Crystal  Symmetry  Theory  Result
Rb₃Mn₂Pd₂F₁₂  No. 25  r2SCAN+U  energy above competing phases 38 meV/atom
CaPt(CN)2  Cmcm  r2SCAN  energy above competing phases 230 meV/atom; cohesive energy 5.88 eV/atom
KB2H7  P212121  r2SCAN  energy above competing phases 39 meV/atom
Zr₃Os₃Ge₂B  No. 189  r2SCAN  energy above competing phases -8 meV/atom
LiIrH₈  No. 82  r2SCAN+D4  energy above competing phases 43 meV/atom
Ba₃In₂O₅Cl₂  No. 139  r2SCAN+rVV10  energy above competing phases -8 meV/atom
Ni₆SiO₈  No. 225  r2SCAN+U  energy above competing phases 16 meV/atom
Rb2NiAs2  Cmcm  r2SCAN  energy above competing phases 19 meV/atom
AgBS₃  No. 14  r2SCAN  energy above competing phases 25 meV/atom
Si2N2H3Cl13  P1  r2SCAN+D4  energy above competing phases 193 meV/atom
MnRhIr  I4mm  r2SCAN  energy above competing phases 48 meV/atom; states at Fermi level 0.84 per eV per atom
MgV₃O₄  No. 160  r2SCAN+U  energy above competing phases 29 meV/atom
RbFeO2  Pna21  r2SCAN+U  energy above competing phases 7 meV/atom
Re₃SiAs₆  No. 42  r2SCAN+rVV10  energy above competing phases -34 meV/atom
Li₂Ba₂BeSi₅O₁₄  No. 5  r2SCAN  energy above competing phases 29 meV/atom
KCuCoO3  C2/c  r2SCAN  energy above competing phases 95 meV/atom